DFT results

According to PBEsol ΔSCF on r²SCAN+rVV10 geometries, a surface Ru atom (bonded to 9 Ru, and to O of the adsorbate; 1.2 Å below the adsorbate-free surface's top heavy atom; one of 3 alike) beside reacted RuO4 (split into O2Ru (on Ru) and 2 × O (on Ru)) on Ru(0001), with a quarter layer of O in hcp hollows (2×2) (coverage 0.99 per nm²) (remark: its lab check passed, but had no case like this; other products may be lower) has a BE(Ru 3d5/2) relative to the Fermi edge with single-line experimental calibration of 279.97 eV and a Ru 3d5/2 core-level shift with respect to the substrate line of -0.02 eV.

According to r²SCAN ΔSCF on r²SCAN+rVV10 geometries, a surface Ru atom (bonded to H, 6 Al and 4 Ru; 0.1 Å above the adsorbate-free surface's top heavy atom) beside reacted SiH2(NMe2)2 (split into C4H12N2Si (on Al and Ru) and 2 × H (on Ru)) on clean (110)-oriented RuAl surface (coverage 1.00 × 10¹⁴ cm⁻²) (remark: its lab check passed, but had no case like this; its calibration, in a metal, may not carry over; other products may be lower) has a BE(Ru 3d5/2) relative to the Fermi edge with single-line experimental calibration of 278.60 eV.

At the r²SCAN ΔSCF on r²SCAN+rVV10 geometries level, a Ru atom (bonded to 4 O) of intact adsorbed RuO4 on Si(100)-(2×1):Cl with Cl–Si–Si–Cl dimers (coverage 0.85 × 10¹⁴ cm⁻²) (remark: its lab check passed, but had no case like this; its calibration, in a metal, may not carry over; at best metastable, as a reacted form is lower; a bond of the surface opens; less sure, as electrons probably drifted into a level that the hole pulls down; functionals disagree widely; less sure for a transition metal in a compound) shows an EB(Ru 3d5/2) (adsorbate-free surface E_vac = 0, calibrated to one experimental line) of 290.44 eV.